First-principles data

GGA-PBEsol predicts that orthorhombic SnPb2Mg2Se2Te3 [Imm2, orthorhombic] (remark: doubtful: the cell and its end members may not have kept one structure) has an energy of mixing from Pb3Mg2Se2Te3 and Sn3Mg2Se2Te3 in the Immm structure of 0.844 meV/atom.